crystal; space group; method; result
AgAu4Zn15; P4/mmm; r²SCAN; "mean Ag Bader volume 17.7 Å^3; mean Au Bader volume 20.8 Å^3; mean Zn Bader volume 13.0 Å^3"
triclinic MgV6O15; #1; r2SCAN+U; "mean Mg Bader volume 5.7 Å^3; mean V Bader volume 6.8 Å^3; mean O Bader volume 13.9 Å^3"
rhombohedral Be2(BO3)Br; #167; r²SCAN; "mean Be Bader volume 1.5 Å^3; mean B Bader volume 1.6 Å^3; mean O Bader volume 15.5 Å^3; mean Br Bader volume 42.8 Å^3"
tetragonal Hf4AgZn; #123; r²SCAN; "mean Hf Bader volume 18.4 Å^3; mean Ag Bader volume 23.4 Å^3; mean Zn Bader volume 20.2 Å^3"
monoclinic ordered YTe0.2Se0.8; #12; r2SCAN+rVV10; "mean Y Bader volume 16.4 Å^3; mean Te Bader volume 38.2 Å^3; mean Se Bader volume 31.6 Å^3"
tetragonal LaAgPF; #129; r²SCAN; "mean La Bader volume 19.6 Å^3; mean Ag Bader volume 17.5 Å^3; mean P Bader volume 23.4 Å^3; mean F Bader volume 12.6 Å^3"
tetragonal NiAu4Zn5; #123; r²SCAN; "mean Ni Bader volume 12.6 Å^3; mean Au Bader volume 19.7 Å^3; mean Zn Bader volume 11.3 Å^3"
hexagonal SrIr3Al2; #191; r²SCAN; "mean Sr Bader volume 17.1 Å^3; mean Ir Bader volume 25.8 Å^3; mean Al Bader volume 5.6 Å^3"
Cs2SnAs2Se9; P21; r2SCAN+rVV10; "mean Cs Bader volume 37.1 Å^3; mean Sn Bader volume 17.5 Å^3; mean As Bader volume 23.8 Å^3; mean Se Bader volume 32.7 Å^3"
monoclinic NiMn4O8; #12; r2SCAN+U; "mean Ni Bader volume 8.1 Å^3; mean Mn Bader volume 7.6 Å^3; mean O Bader volume 12.9 Å^3"
rhombohedral LaRh2PdGa4; #166; r²SCAN; "mean La Bader volume 23.7 Å^3; mean Rh Bader volume 19.9 Å^3; mean Pd Bader volume 15.7 Å^3; mean Ga Bader volume 15.4 Å^3"
monoclinic EuMoO4F; #14; r²SCAN; "mean Eu Bader volume 14.5 Å^3; mean Mo Bader volume 10.3 Å^3; mean O Bader volume 15.6 Å^3; mean F Bader volume 14.4 Å^3"
SrRuRhP2; I-4m2; r²SCAN; "mean Sr Bader volume 18.8 Å^3; mean Ru Bader volume 17.0 Å^3; mean Rh Bader volume 17.1 Å^3; mean P Bader volume 20.0 Å^3"
C6H6N4S2; P21/c; r2SCAN+rVV10; "mean C Bader volume 8.9 Å^3; mean H Bader volume 4.0 Å^3; mean N Bader volume 15.4 Å^3; mean S Bader volume 23.8 Å^3"
monoclinic Pd3AuZn8; #12; r²SCAN; "mean Pd Bader volume 17.2 Å^3; mean Au Bader volume 19.9 Å^3; mean Zn Bader volume 12.4 Å^3"
monoclinic Sc4Nb2Si3C3; #15; r²SCAN; "mean Sc Bader volume 10.5 Å^3; mean Nb Bader volume 13.2 Å^3; mean Si Bader volume 24.1 Å^3; mean C Bader volume 14.7 Å^3"